Computed values

FeCl4 (iron chloride) [I-42m] / r2SCAN+D3(BJ) / calculated E_g 0.00 eV
Cu5Ge (copper germanide) [C2/m], biaxially strained by -2.4% in the (100) plane / r2SCAN / volume 11.8 Å³ per atom
intermetallic CuCo2Al3 [I4/mmm], applied [100]–[001] shear of +6.75% / HISS / mean density of states in a window of roughly ±0.4 eV centred on E_F 0.266 states/eV per atom / E(ε) − E(0) 23.74 meV per atom / τ 9.765 GPa
ZnTe (zinc telluride) [P4_2/mnm], applied [110]–[001] shear of +4.5% / PBEsol / photon energy at which the absorption coefficient reaches 10 μm⁻¹ 2.557 eV / reflectance (589 nm) 29.86 % / 589 nm refractive index 3.391 / k (589 nm) 0.237 / 193 nm refractive index 1.265 / k (193 nm) 2.383 [experiment: unstrained ZnTe (F-43m): refractive index = 2.76 (at 1240 nm, 298 K)]
In3BAs2Sb2 [Pmm2] / PET-MAD-S 1.6 (machine-learned potential) / Debye temperature from elastic constants 231.7 K
intermetallic Li8Hg [I4/mmm] / AM05 / volume 18.2 Å³ per atom
intermetallic Y5CoAg4 [P4/mmm] / HSE06 / magnetic moment 0.11 μ_B/atom
WSn2O6 [P42/mnm] / r2SCAN (remark: doubtful) / k (589 nm) 1.100
SnZnSe2 (tin zinc selenide) [P3m1] / evGW@r2SCAN / calculated direct band gap 1.319 eV
GaAl4B3As8 [Cm] / r2SCAN / volume 19.3 Å³ per atom
CsPbInBr5Cl [P1], under 1.5 GPa / PBEsol+D3 / harmonic mean of the directional hole effective masses 1.383 mₑ
HfW3C2N2 [R-3m] / LDA (remark: doubtful: it includes the strain energy of another functional's geometry) / formation enthalpy -0.36 eV atom⁻¹